Pt₂ScLaSi₂ (space group P3̄m1, #164) was studied in r²SCAN, where its N_5d(E_F) of La in states/(eV·La atom) equals 0.55, its N_4f(E_F) of La in states/(eV·La atom) equals 0.069, its N_3d(E_F) of Sc in states/(eV·Sc atom) equals 0.31, its N_5d(E_F) of Pt in states/(eV·Pt atom) equals 0.19 and its N_3p(E_F) of Si in states/(eV·Si atom) equals 0.28.

Within r²SCAN, HfZr6Rh2 (space group C2/m) is found to have a N_5d(E_F) of Hf in states/(eV·Hf atom) of 0.60, a N_4d(E_F) of Zr in states/(eV·Zr atom) of 0.92 and a N_4d(E_F) of Rh in states/(eV·Rh atom) of 0.32.

Y5Mg4Hf (space group P4/mmm) was studied in r²SCAN, where its N_4d(E_F) of Y in states/(eV·Y atom) equals 1.05 and its N_5d(E_F) of Hf in states/(eV·Hf atom) equals 1.20.

Ag3MnCl7 (space group Cm) was studied in r2SCAN+U+rVV10, where its N_4d(E_F) of Ag in states/(eV·Ag atom) equals 0.57, its N_3d(E_F) of Mn in states/(eV·Mn atom) equals 0.16 and its N_3p(E_F) of Cl in states/(eV·Cl atom) equals 0.40.

Pt₃IrCa₂Ge₄ (space group P4̄m2, #115) was studied in r²SCAN, where its N_3d(E_F) of Ca in states/(eV·Ca atom) equals 0.26, its N_5d(E_F) of Ir in states/(eV·Ir atom) equals 0.34, its N_5d(E_F) of Pt in states/(eV·Pt atom) equals 0.21, its N_4s(E_F) of Ge in states/(eV·Ge atom) equals 0.048 and its N_4p(E_F) of Ge in states/(eV·Ge atom) equals 0.29.

Al₃Zr₄Y₂N₃ (space group C2/c, #15) was studied in r²SCAN, where its N_4d(E_F) of Y in states/(eV·Y atom) equals 0.49, its N_4d(E_F) of Zr in states/(eV·Zr atom) equals 0.58, its N_3p(E_F) of Al in states/(eV·Al atom) equals 0.17 and its N_2p(E_F) of N in states/(eV·N atom) equals 0.072.

Within r²SCAN, In₄ZnTi₅ (space group P4/mmm, #123) is found to have a N_3d(E_F) of Ti in states/(eV·Ti atom) of 0.85, a N_3d(E_F) of Zn in states/(eV·Zn atom) of 0.012, a N_5s(E_F) of In in states/(eV·In atom) of 0.007 and a N_5p(E_F) of In in states/(eV·In atom) of 0.098.

Within r²SCAN, Hf₄GeC₂ (space group Cmcm, #63) is found to have a N_5d(E_F) of Hf in states/(eV·Hf atom) of 0.46, a N_4s(E_F) of Ge in states/(eV·Ge atom) of 0.006, a N_4p(E_F) of Ge in states/(eV·Ge atom) of 0.19 and a N_2p(E_F) of C in states/(eV·C atom) of 0.090.

Sn₄Cu₉Sr (space group I4/mcm, #140) was studied in r²SCAN, where its N_4d(E_F) of Sr in states/(eV·Sr atom) equals 0.36, its N_3d(E_F) of Cu in states/(eV·Cu atom) equals 0.053, its N_5s(E_F) of Sn in states/(eV·Sn atom) equals 0.019 and its N_5p(E_F) of Sn in states/(eV·Sn atom) equals 0.22.

Within r²SCAN, Au₆Cu₅Si (space group Immm, #71) is found to have a N_3d(E_F) of Cu in states/(eV·Cu atom) of 0.11, a N_5d(E_F) of Au in states/(eV·Au atom) of 0.092 and a N_3p(E_F) of Si in states/(eV·Si atom) of 0.45.

Sr4NiRuO8 (space group Cmmm) was studied in r2SCAN+U, where its N_4d(E_F) of Sr in states/(eV·Sr atom) equals 0.009, its N_3d(E_F) of Ni in states/(eV·Ni atom) equals 0.070, its N_4d(E_F) of Ru in states/(eV·Ru atom) equals 0.35 and its N_2p(E_F) of O in states/(eV·O atom) equals 0.076.

Within r²SCAN, ZnCuNi (space group Imm2, #44) is found to have a N_3d(E_F) of Ni in states/(eV·Ni atom) of 0.54, a N_3d(E_F) of Cu in states/(eV·Cu atom) of 0.10 and a N_3d(E_F) of Zn in states/(eV·Zn atom) of 0.012.

RbV3Cl12 (space group P-3) was studied in r2SCAN+U+rVV10, where its N_3d(E_F) of V in states/(eV·V atom) equals 2.36 and its N_3p(E_F) of Cl in states/(eV·Cl atom) equals 0.30.

Within r²SCAN, Al₈Zr₃Y (space group P3m1, #156) is found to have a N_4d(E_F) of Y in states/(eV·Y atom) of 0.65, a N_4d(E_F) of Zr in states/(eV·Zr atom) of 1.01 and a N_3p(E_F) of Al in states/(eV·Al atom) of 0.084.

NiPd8Ga2 (space group C2/m) was studied in r²SCAN, where its N_3d(E_F) of Ni in states/(eV·Ni atom) equals 1.55, its N_4d(E_F) of Pd in states/(eV·Pd atom) equals 0.39, its N_4s(E_F) of Ga in states/(eV·Ga atom) equals 0.067 and its N_4p(E_F) of Ga in states/(eV·Ga atom) equals 0.26.

monoclinic Pt₂LaGe₂ (space group P2₁/c, #14) was studied in r²SCAN, where its N_5d(E_F) of La in states/(eV·La atom) equals 0.55, its N_4f(E_F) of La in states/(eV·La atom) equals 0.076, its N_5d(E_F) of Pt in states/(eV·Pt atom) equals 0.22, its N_4s(E_F) of Ge in states/(eV·Ge atom) equals 0.053 and its N_4p(E_F) of Ge in states/(eV·Ge atom) equals 0.29.